DFT results

rhombohedral MgPdF₆(011̄2) on 4H SiC(112̄0)
functional: r2SCAN+rVV10
work of separation per unit area: 2.78 J/m^2
minimum atom–atom distance between film and substrate: 1.59 angstrom
interface dipole potential: 1.91 eV

hexagonal Mg(0001) on tetragonal NbPd₃(112)
functional: r2SCAN+rVV10
work of separation per unit area: 2.70 J/m^2
minimum atom–atom distance between film and substrate: 2.51 angstrom
ΔΦ (Mg relative to NbPd₃): -1.05 eV

cubic Al(110) on top of cubic In₂O₃(110), lattice match 2
functional: r2SCAN+rVV10 with HSE06 band edges
remark: this method failed a lab check: a barrier's change between two metals on one substrate
n-type SBH: -0.521 eV
p-type SBH: 3.12 eV

hexagonal Yb₃Si₅(101̄0) on top of cubic KBr(100)
functional: r2SCAN+rVV10 with HSE06 band edges
remark: this method failed a lab check: a barrier's change between two metals on one substrate
n-type SBH: 1.04 eV
p-type SBH: 4.48 eV

cubic Cu(110) on cubic K₂Te(110), lattice match 3
functional: r2SCAN+rVV10
minimum atom–atom distance between film and substrate: 2.69 angstrom
interface dipole potential: 2.23 eV

cubic CdF₂(110) on tetragonal CuGaS₂(101), lattice match 2
functional: r2SCAN+rVV10
work of separation per unit area: 0.979 J/m^2
minimum atom–atom distance between film and substrate: 1.86 angstrom
interface dipole potential: -1.21 eV

Be₄PtRh in F222
functional: r2SCAN
incompressibility: 194 GPa

tetragonal Mo₂N(001) on trigonal BaMg₂P₂(101̄1)
functional: r2SCAN+rVV10
remark: this method failed a lab check: work of separation
work of separation per unit area: 1.29 J/m^2